Computed values

crystal; symmetry; theory; modulus of rigidity [GPa]; modulus of elasticity [GPa]; expt.
AlCrO3; R-3; r2SCAN; 140; 353; -
Sr₅In₃; I4/mcm, No. 140; r2SCAN; 10; 26; -
Th2Rh2Hg; P4/mbm; r2SCAN; 34; 94; -
Bi₂AsTe; R3̄m, No. 166; r²SCAN+rVV10; 14; 40; -
Th₂AuGa₃; P6̄m2, No. 187; r2SCAN; 48; 124; -
KIn₂Sb₂; P6₃/mmc, No. 194; r²SCAN+rVV10; 12; 32; -
Sr₄ZrN₄; P1̄, No. 2; r2SCAN; 30; 80; -
Hf₃Ni₄As₄; Immm, No. 71; r²SCAN+rVV10; 66; 176; -
Ag(NO₃)₂; C2/c, No. 15; r²SCAN+rVV10; 7; 19; -
Y₁₆VMo₁₅O₄₈; P1̄, No. 2; r²SCAN+U; 68; 183; -
AgCuCdSnTe₄; I4̄, No. 82; r²SCAN+rVV10; 16; 44; -
YIG (Y₃Fe₅O₁₂); -; r²SCAN+U; 77; 199; shear modulus = 78.33 GPa (garnet, 293 K, Hill average of single-crystal elastic constants, ultrasonic pulse), Young's modulus = 200.6 GPa (garnet, 298 K, Hill average of single-crystal stiffnesses)
CrIr₂Zn; P4/mmm, No. 123; r2SCAN; 110; 286; -
AgCrSe₂; R3m, No. 160; r2SCAN; 26; 69; -
La₂Mg₂Sb₃; C2/m, No. 12; r²SCAN+rVV10; 27; 70; -
AgPd₃S₄; P4₂/m, No. 84; r2SCAN; 26; 72; -